| compound | symmetry | system | theory | remark | ionization potential (IP) [eV] |
|---|---|---|---|---|---|
| Zn2OS(110) | I-42d | film thickness 7.0 Å | WC | - | 5.91 |
| TlI3 | Pnma | (010) surface, 9.3 Å film | PBEsol | - | 5.92 |
| PdTeI2 | - | sheet | PBEsol | - | 5.69 |
| KMoPO5Cl(100) | P4/nmm | film thickness 12.9 Å | LDA | - | 5.18 |
| Mg3BN3 | P4/mmm | (110) surface, 8.7 Å film | r2SCAN | - | 3.88 |
| ZnSi2O5 | Cmcm | (001) surface, 9.7 Å film | r2SCAN | - | 7.64 |
| MgZn2N2(11-20) | P-3m1 | film thickness 5.0 Å | HSE06 | - | 5.21 |
| RbCl2(100) | I4/mmm | film thickness 6.7 Å | HSE06 | - | 6.01 |
| Pb4SSe2Te(110) | P4/mmm | film thickness 6.2 Å | HISS+SOC | - | 4.70 |
| LiYS2 | I41/amd | (110) surface, 9.5 Å film | WC | - | 4.52 |
| Ag2Zn2TeO6(010) | C2/m | film thickness 9.2 Å | N12-SX | - | 5.74 |
| InAl2PSb2(11-20) | P3m1 | film thickness 8.5 Å | PBEsol | - | 4.95 |
| NaBH3 | P-1 | (110) surface, 11.2 Å film | HSE06 | - | 5.79 |
| Ca5MnP4(010) | Cm | film thickness 4.0 Å | HSE12s | not the ground state | 3.71 |
| CaBi2O4(010) | Fdd2 | film thickness 8.9 Å | PBEsol | - | 4.93 |
| ScI3 | - | point defect Ti_Sc in a sheet, 1 in every 8 substituted | HSE06 | - | 6.69 |
| Mg3Hg2Se5 | I-4m2 | (100) surface, 8.5 Å film | MS1 | - | 5.58 |
| Rb2NiSb2 | - | (100) film, about 7 Å thick (on the ordered crystal's own axes) | PBEsol | - | 2.44 |
| GeSi5(010) | Pmn2_1 | H-passivated thin film, t = 11.6 Å | HSE06 | - | 5.05 |
| BaSiF6(110) | Fm-3m | film thickness 15.1 Å | HSE06 | - | 8.90 |
| ordered In0.2Ga0.8P(100) | I-4m2 | film thickness 7.8 Å | mBEEF | - | 5.70 |
| PbMn2Br6 | - | sheet | r2SCAN+rVV10 | - | 6.70 |
| Ag2GaBS4(100) | I-4 | film thickness 11.0 Å | HSE06 | - | 6.29 |
| Ag3PSe4(100) | Pmn2_1 | film thickness 3.9 Å | LDA | - | 5.52 |